crystal & system & functional & remark & result \\
\hline
O_3≡Si• defect near the SiO$_{2}$/Si(111) interface (model 2) & 1.2 Å deep in amorphous SiO$_{2}$ measured from interface 1, Fermi level at the VBM of Si, H$_{2}$ molecules as reservoir & r²SCAN & one site in one model; not checked against measurements & E$_{f}$ from the H-passivated site, q = +1 1.94 eV; E$_{f}$ from the H-passivated site, q = 0 1.90 eV \\
undercoordinated Si atom with two Si neighbours and one O neighbour near the interface of an Al-doped HfO$_{2}$/SiO$_{2}$ stack on Si(001) & 0.6 Å into the Si from interface 1, the upper (001) face of Si against SiO2, Fermi level at the VBM of Si, against H2 molecules & HISS & one site in one model; not checked against measurements & E$_{f}$ from the H-passivated site, q = +1 1.03 eV; E$_{f}$ from the H-passivated site, q = 0 1.45 eV; E$_{f}$ from the H-passivated site, q = -1 3.01 eV \\
Si•(Si₂O) dangling bond near the SiO$_{2}$/Si$_{0.75}$Ge$_{0.25}$(001) interface with the Si$_{0.75}$Ge$_{0.25}$ held to the Si in-plane lattice & 0.8 Å into the Si0.75Ge0.25 from interface 2, Fermi level at the VBM of Si0.75Ge0.25, against H2 molecules & HISS & one site in one model; not checked against measurements & E$_{f}$ from the H-passivated site, q = +1 0.71 eV; E$_{f}$ from the H-passivated site, q = 0 1.13 eV; E$_{f}$ from the H-passivated site, q = -1 2.59 eV \\
an As dangling bond (backed by one Al, one Ga and one In) near the interface of Al2O3 on As-terminated In0.5Ga0.5As(001) & 0.8 Å into the In0.5Ga0.5As from interface 2, the lower As-terminated (001) face of In0.5Ga0.5As against Al2O3, Fermi level at the VBM of In0.5Ga0.5As, against H2 molecules & HISS & one site in one model; the defect moves or rebonds away from this site; not checked against measurements & E$_{f}$ from the H-passivated site, q = +1 -0.22 eV \\
near-interface Al dangling bond with three N back bonds for Si$_{3}$N$_{4}$ on polar-oriented Al$_{0.25}$Ga$_{0.75}$N & 0.7 Å into the Al0.25Ga0.75N from interface 1, the metal face, (0001), of Al0.25Ga0.75N against Si3N4, Fermi level at the VBM of Al0.25Ga0.75N, against H2 molecules & HISS & one site in one model; not checked against measurements & E$_{f}$ from the H-passivated site, q = +1 -2.22 eV; E$_{f}$ from the H-passivated site, q = 0 1.47 eV; E$_{f}$ from the H-passivated site, q = -1 6.16 eV \\
Ge DB with three Ge back bonds near the nitrided-GeO$_{2}$/Ge(001) interface & 0.9 Å into the Ge from interface 2, Fermi level at the VBM of Ge, against H$_{2}$ molecules & HISS & one site in one model; not checked against measurements & E$_{f}$ from the H-passivated site, q = +1 0.98 eV; E$_{f}$ from the H-passivated site, q = 0 0.73 eV; E$_{f}$ from the H-passivated site, q = -1 1.05 eV \\
unsaturated bond on a C atom bonded to three Si atoms, close to the interface of SiO$_{2}$ on 4H-SiC(1$\bar{1}$00) & 1.4 Å into the 4H-SiC from interface 2, Fermi level at the VBM of 4H-SiC, against H2 molecules & HISS & one site in one model; not checked against measurements & E$_{f}$ from the H-passivated site, q = +1 2.31 eV; E$_{f}$ from the H-passivated site, q = 0 2.18 eV; E$_{f}$ from the H-passivated site, q = -1 4.34 eV \\